Simulation summary

1. Mg4NiAu2 in R-3m: r²SCAN R(450 nm) 65 %, R(550 nm) 59 %, R(633 nm) 68 %, R(650 nm) 70 %
2. Na3Rh3TiS8 in R-3m: r2SCAN shifted to the HSE06 gap refractive index perpendicular to the c axis at 589 nm 4.60, n (E ∥ c, λ = 589 nm) 2.81